Calculations on C7H5N3S6 (P-1) with r2SCAN+D3(BJ) (remark: doubtful) yield a mean electron effective mass of 1.57 electron masses.
Calculations on Al2Ga3N3As2 (C2) (+1.5% biaxial strain in the (001) plane) with DFT (PBEsol) yield a mean electron effective mass of 0.11 electron masses.
Calculations on potassium calcium bismuth oxide (KCa2BiO5) (Immm) with hybrid DFT (HSE06) yield a mean electron effective mass of 0.55 electron masses.
With DFT (PBEsol), we obtain for ordered AlP0.5As0.5 (P-4m2) a mean electron effective mass of 0.29 electron masses.
When unstrained CdTe (phase not stated) is measured, the electron mass is 0.096 m_e (conduction band minimum at k=0). Calculations on wurtzite CdTe ([0001], [11-20] shear strain component = +3%) with hybrid DFT (HSE06) yield a mean electron effective mass of 0.10 electron masses.
Calculations on C2Cl4N3P (Cmcm) (pressure: 1.5 GPa) with r2SCAN+rVV10 yield a mean electron effective mass of 3.11 electron masses.
Calculations on AuScSe2 (P3m1) with MGGAC yield a mean electron effective mass of 0.91 electron masses.
With DFT (LDA), we obtain for delafossite AgInO2 (R-3m) (-1% biaxial strain in the (11-20) plane) (remark: doubtful: the gap is so narrow that the bands may be inverted) a mean electron effective mass of 0.30 electron masses.